DFT results

Calculations on a neutral He interstitial defect in BaCuO₂ (space group P3₁21, trigonal) (36-atom supercell, referenced to the pure elements) with r2SCAN+D3(BJ) yield a defect formation energy of 0.53 eV.
Calculations on WTi₂VC₄ (space group C2/m, monoclinic) with r2SCAN yield an E_f of -0.71 eV atom⁻¹.
Calculations on an Ag-for-Ti substitution (13-fold site) in ZrTi₄Ir (space group C2/m, monoclinic) (substituted fraction x = 1/24) with PET-MAD-S 1.6 (machine-learned potential) yield a substitution energy E_sub of 0.65 eV.
Calculations on the (001) surface of Ba6Mg2In (space group Fmmm) (9.1 Å film) with r2SCAN+SOC yield a calculated bandgap energy of 0.00 eV.
With MS1, we obtain for the (100) surface of TaPd (space group P4/nmm) (8.2 Å film) (remark: doubtful: it includes the strain energy of another functional's geometry) a surface energy of 2.65 J m-2.
Calculations on a (010) slab of Sc₃BiS₆ (space group P2₁/m, monoclinic) (film 3.8 angstroms in thickness) with r2SCAN yield a surface energy of 0.39 J m-2.
With r2SCAN, we obtain for PtSn4 (space group P4/nbm) (remark: doubtful) an electronic density of states near the Fermi level (within about 0.2 eV) of 0.408 states/eV per atom.
With MS1, we obtain for an Au-for-Ru substitution (site 8 of 9) in Ru₉Ir₇ (space group P3m1, trigonal) (with 11.1% gold) an electronic density of states near the Fermi level (within about 0.4 eV) of 0.876 states/eV per atom.
With PBEsol, we obtain for a neutral vacant Hf site (next to 2 S and 4 Se) in a sheet of Hf₂TaSSe₅ (27-atom supercell, referenced to the pure elements) a defect formation energy of 5.55 eV.
With HSE06, we obtain for Hf₂IrSi₂ (space group P4/mbm, tetragonal) (remark: doubtful: it includes the strain energy of another functional's geometry) an E_f of -1.11 eV atom⁻¹.
Calculations on V₇Sn (space group I4/mmm, tetragonal) with r2SCAN yield an electronic density of states near the Fermi level (within about 0.2 eV) of 1.168 states/eV per atom.
With BEEF-vdW, we obtain for HfCoAs (space group Pnma) an electronic density of states near the Fermi level (within about 0.4 eV) of 0.448 states/eV per atom.